{"compound": "K3CuO2", "space_group": "Pnnm", "method": "r²SCAN+U", "G [GPa]": 12, "tensile modulus [GPa]": 32}
{"compound": "Li2In2AlGe2As", "space_group": "Cc", "method": "r²SCAN", "G [GPa]": 41, "tensile modulus [GPa]": 99}